NbRu2Ag [Fm-3m] by DFT (LDA) (remark: without LO-TO splitting) -> maximum zone-center phonon frequency (no LO-TO splitting) 217 cm⁻¹
Li2MnC2O6 [#14] by PBE+U -> unit-cell parameter a 5.232 angstrom, lattice parameter b 7.631 angstrom, length of lattice vector c 8.159 angstrom, cell angle beta (conventional cell) 112.3 deg
TaNbTe4 [#187] by rev-vdW-DF2 -> average volume per atom 27 Å3/atom
BaSrHfZrO6 [F-43m], +2% biaxial strain in the (001) plane, other dimensions held by DFT-r2SCAN -> average nearest-neighbor distance 2.266 angstrom, d_min(Sr–first shell) 2.969 angstrom, distance from Sr to its farthest first-shell neighbor 2.999 angstrom